Simulation summary

r2SCAN+rVV10 gives BaAs2O6 (space group C2, #5) a bulk modulus of 58 GPa. r2SCAN predicts that K3Na3Sc2In4O12 (space group C2/m, #12) has a bulk modulus of 105 GPa. r2SCAN+rVV10 gives NaYTiNbO6 (space group P21, #4) a bulk modulus of 177 GPa. r2SCAN+rVV10 gives the actinium cobalt carbide AcCoC2 (space group P41, #76) a bulk modulus of 145 GPa. r2SCAN+rVV10 gives Cu2ZnHfTe4 (space group P-42m) a bulk modulus of 34 GPa. r2SCAN+rVV10 gives Zr3Zn intermetallic (space group Pm-3m, #221) a bulk modulus of 100 GPa. r2SCAN gives La2GaSbO7 (space group Imma, #74) a bulk modulus of 172 GPa. In the lab, Ti2AlC (MAX phase, P63/mmc) shows a bulk modulus of 144 GPa. r2SCAN gives the titanium aluminum carbide Ti2AlC (space group R-3m, #166) a bulk modulus of 145 GPa.